An ordered monolayer of the sulfonic acid C10H5F17O3S (R-SO3H → RSO3* + H*, R = 1H,1H,2H,2H-perfluorodecyl, H* on a surface anion) on adsorbate-free monoclinic HfO2(-111) surface was studied in rev-vdW-DF2 (remark: this kind of calculation missed its lab check), where its preferred areal density based on per-molecule energy (2.29 versus 3.44) equals 2.29 molecules/nm².
Within optB88-vdW on rev-vdW-DF2 geometries, an ordered monolayer of the thiol C12H26S (R-SH → RS* + H*, R = dodecyl, H* on a surface anion) on clean Cu2O(111) surface (remark: this kind of calculation missed its lab check; a non-stoichiometric surface may be more stable; at one density or more, the molecules pull a cation off the surface, and may etch it; at one density or more, includes a rearrangement of the surface) is found to have a preferred areal density based on per-molecule energy (3.23 versus 4.84) of 4.84 molecules/nm².
An ordered monolayer of the thiol C12H10S (R-SH → RS* + ½ H2, R = biphenyl-4-yl) on clean TiN(100) surface was studied in BEEF-vdW on rev-vdW-DF2 geometries (remark: this kind of calculation missed its lab check), where its packing density with the lowest energy per molecule among 3.2, 3.74 and 4.48 equals 3.20 molecules/nm².
Within optB88-vdW on rev-vdW-DF2 geometries, an ordered monolayer of the thiol C11H22S (R-SH → RS* + ½ H2, R = undec-10-enyl) on clean Ru(0001) (remark: this kind of calculation missed its lab check) is found to have a packing density with the lowest energy per molecule among 3.97, 4.54 and 5.29 of 4.54 molecules/nm².
Within BEEF-vdW on rev-vdW-DF2 geometries, an ordered monolayer of the phosphonic acid C10H6F17O3P (R-PO(OH)2 → RPO3H* + H*, R = 1H,1H,2H,2H-perfluorodecyl, H* on a surface anion) on bare α-Al2O3(0001) (remark: this kind of calculation missed its lab check; at one density or more, protons moved, so the layer isn't quite the equation's product; at one density or more, includes a rearrangement of the surface) is found to have a packing density with the lowest energy per molecule among 2.04, 2.56 and 3.41 of 2.04 molecules/nm².
An ordered monolayer of the carboxylic acid C11H5F17O2 (R-COOH → RCOO* + ½ H2, R = 1H,1H,2H,2H-perfluorodecyl) on clean W(110) was studied in BEEF-vdW on rev-vdW-DF2 geometries (remark: this kind of calculation missed its lab check; at one density or more, a carboxylate has bent over, and binds through its carbon too), where its packing density with the lowest energy per molecule among 2.36, 2.83 and 3.54 equals 2.83 molecules/nm².
An ordered monolayer of the phosphonic acid C8H19O3P (R-PO(OH)2 → RPO3H* + ½ H2, R = octyl) on bare Cu(111) was studied in r2SCAN+rVV10 on rev-vdW-DF2 geometries (remark: this kind of calculation missed its lab check), where its packing density with the lowest energy per molecule among 3.64, 4.55 and 5.21 equals 3.64 molecules/nm².
Within BEEF-vdW on rev-vdW-DF2 geometries, an ordered monolayer of the phosphonic acid C10H6F17O3P (R-PO(OH)2 → RPO3H* + ½ H2, R = 1H,1H,2H,2H-perfluorodecyl) on bare Ag(111) (remark: this kind of calculation missed its lab check) is found to have a packing density with the lowest energy per molecule among 2.32, 2.78 and 3.47 of 2.78 molecules/nm².
An ordered monolayer of the amine C10H6F17N (R-NH2 → RNH2*, R = 1H,1H,2H,2H-perfluorodecyl) on pristine (101) face of TiO2 in the anatase structure was studied in optB88-vdW on rev-vdW-DF2 geometries (remark: this kind of calculation missed its lab check), where its packing density with the lowest energy per molecule among 2.07, 2.58 and 3.45 equals 2.07 molecules/nm².
An ordered monolayer of the carboxylic acid C9H18O2 (R-COOH → RCOO* + ½ H2, R = octyl) on bare Mo(110) was studied in optB88-vdW on rev-vdW-DF2 geometries (remark: this kind of calculation missed its lab check; at one density or more, a carboxylate has bent over, and binds through its carbon too), where its packing density with the lowest energy per molecule among 3.58, 4.09 and 4.77 equals 3.58 molecules/nm².
An ordered monolayer of the amine C12H27N (R-NH2 → RNH2*, R = dodecyl) on bare monoclinic WO3(001) was studied in BEEF-vdW on rev-vdW-DF2 geometries (remark: this kind of calculation missed its lab check), where its preferred areal density based on per-molecule energy (1.84 versus 3.69) equals 1.84 molecules/nm².
Within optB88-vdW on rev-vdW-DF2 geometries, an ordered monolayer of the aminosilane C16H21NSi (O-H* + R-SiMe2(NMe2) → O-SiMe2R* + HNMe2, R = biphenyl-4-yl) on α-quartz SiO2(0001) slab with a geminal hydroxyl coverage of 9.7 OH/nm² (remark: this kind of calculation missed its lab check; at one density or more, includes a rearrangement of the surface) is found to have a packing density with the lowest energy per molecule among 1.95, 2.44 and 3.25 of 1.95 molecules/nm².